Calculated properties

With r²SCAN, we obtain for Sc on Hf's site next to interstitial H in monoclinic HfO2 (P21/c) (charge 0, atom: Hf with 7 O at 2.04 to 2.24 Å, 2.7 Å from the defect) a ground-state partial charge on hafnium from Bader analysis of 2.65 e and a defect-induced change in the Bader charge on hafnium of 0.00 e.